Simulation summary

Task: estimate the DFT-HSE06 result for GaCdON (Pca21).
Answer: formation energy -0.80 eV per atom

Task: estimate the DFT-r2SCAN result for MoSc2C2Cl (P63/mmc).
Answer: formation energy -0.90 eV per atom

Q: What does r2SCAN+rVV10 give for CaLiH3 (P63/mmc)?
A: The formation energy is -0.54 eV per atom.

Task: estimate the DFT-r2SCAN result for ZnUAsN (R-3m).
Answer: formation energy -1.06 eV per atom

Task: estimate the DFT-r2SCAN result for Mg5Li2N4 (I-42m).
Answer: formation energy -0.78 eV per atom

Q: What does DFT-r2SCAN give for Hg2Pd6Sb (Cmmm)?
A: The formation energy is -0.30 eV per atom.

Q: What does DFT-r2SCAN give for Mo4Ti20N23 (P4/mmm)?
A: The formation energy is -1.70 eV per atom.

Q: What does DFT-r2SCAN give for Ta4IrC3 (P63/mmc)?
A: The formation energy is -0.64 eV per atom.

Q: What does DFT-r2SCAN give for Cd2Ti4N3 (P63mc)?
A: The formation energy is -1.37 eV per atom.

Q: What does r2SCAN+rVV10 give for Ta14KSi14N35 (P-6)?
A: The formation energy is -1.30 eV per atom.

Task: estimate the r2SCAN+rVV10 result for TcTe7S4O27F (P1).
Answer: formation energy -1.29 eV per atom

Task: estimate the r2SCAN+rVV10 result for Cs2PdTe2 (Immm).
Answer: formation energy -0.98 eV per atom

Task: estimate the DFT-r2SCAN result for Be2ZnMgO4 (Pc).
Answer: formation energy -2.58 eV per atom

Task: estimate the r2SCAN+rVV10 result for K3CaY3Sc6Ni6Bi8Se3 (P3m1).
Answer: formation energy -0.91 eV per atom

Task: estimate the DFT-r2SCAN result for CaLu2HfSe6 (C2).
Answer: formation energy -1.92 eV per atom

Task: estimate the DFT-r2SCAN result for Nb4NaC3As2 (R-3m).
Answer: formation energy -0.59 eV per atom

Q: What does DFT-r2SCAN give for Al2SiC (R-3m)?
A: The formation energy is 0.04 eV per atom.

Task: estimate the PBE0 result for Sr16AlHf7O32 (Pm).
Answer: formation energy -3.19 eV per atom

Q: What does DFT-PBEsol give for AuRuTa2 (P4/nmm)?
A: The formation energy is -0.21 eV per atom.

Q: What does DFT-PBEsol give for AlReTi2 (Fm-3m)?
A: The formation energy is -0.42 eV per atom.

Task: estimate the DFT-r2SCAN result for TcW7Si2 (P4/mmm).
Answer: formation energy -0.12 eV per atom

Q: What does DFT-r2SCAN give for Pd5Th (P6/mmm)?
A: The formation energy is -0.62 eV per atom.

Task: estimate the r2SCAN+rVV10 result for ScY7O12 (C2/c).
Answer: formation energy -3.91 eV per atom

Q: What does DFT-r2SCAN give for TaWCN (P3m1)?
A: The formation energy is -0.67 eV per atom.

Task: estimate the DFT-r2SCAN result for Cr2Cu2Ba5O7Te2 (I4/mmm).
Answer: formation energy -2.18 eV per atom

Task: estimate the DFT-HSE06 result for Ti2GeO6 (Fddd).
Answer: formation energy -2.67 eV per atom

Q: What does DFT-r2SCAN give for V7LiO16 (Pm)?
A: The formation energy is -2.54 eV per atom.

Task: estimate the r2SCAN+rVV10 result for BeZnMg3Te5 (P1).
Answer: formation energy -0.79 eV per atom

Q: What does r2SCAN+rVV10 give for Ga2GeSiSe2 (R3m)?
A: The formation energy is -0.45 eV per atom.

Q: What does r2SCAN+rVV10 give for Mg3ZnN (Pm-3m)?
A: The formation energy is -0.39 eV per atom.

Q: What does DFT-r2SCAN give for WMo2GaSi5 (C2)?
A: The formation energy is -0.34 eV per atom.

Task: estimate the DFT-r2SCAN result for CaPd2Zn4 (P42/mnm).
Answer: formation energy -0.51 eV per atom